Computed values

GaSb, interstitial O by HSE06 (remark: a lower state may be missing; a further charge may be stable; this method missed its lab check) -> only stable charge 0.00 e
gas-phase dipolar dissociation e⁻ + CaS → Ca⁺ + S⁻ + e⁻ by CCSD(T)//ωB97X-D3(BJ) (remark: not checked against measurements) -> thermochemical threshold energy at 0 K 7.26 eV
the gas-phase reaction Hacac → CH3CCC(CH3)O + H2O, Hacac: acetylacetone (enol) by rev-vdW-DF2//PBE0-D3(BJ) (remark: not checked against measurements) -> reaction enthalpy at 298 K 197.4 kJ/mol
amorphous multicomponent oxide with In, Ga and Zn cations in a mole ratio of 10:1:1, O atom (bonded to 4 In at 2.12 to 2.26 Å), melt-quench model no. 4, without defects by r²SCAN with semicore states (remark: such values missed their lab check; a learned potential made the glass) -> quadrupole coupling C_Q of ¹⁷O 1.42 MHz